{"compound": "ScInGaN3", "space_group": "P-3m1", "method": "rev-vdW-DF2", "calculated band gap [eV]": 0.8}
{"compound": "Sr2ZrTiO6", "space_group": "I4/m", "method": "TPSS", "calculated band gap [eV]": 2.8}
{"compound": "RhPtAl2", "space_group": "P4/mmm", "system": "-2.25% biaxial strain in the (001) plane", "method": "DFT-PBE", "calculated band gap [eV]": 0.0}
{"compound": "Sr3Fe2O5", "space_group": "Immm", "system": "under biaxial strain of -0.5% in the (001) plane", "method": "DFT-PBEsol", "calculated band gap [eV]": 0.0}